First-principles data

Hf on the C site in zinc blende carborundum was studied in r²SCAN (remark: the spin is unsure), where its number of unpaired electrons per defect of charge +4 equals 0.0, its number of unpaired electrons per defect of charge +3 equals 1, its number of unpaired electrons per defect of charge +2 equals 0.0, its number of unpaired electrons per defect of charge +1 equals 1, its number of unpaired electrons per defect of charge 0 equals 0.0 and its m$_{loc}$(Hf), q = +3, PAW-sphere projection equals 0.30 μ_B.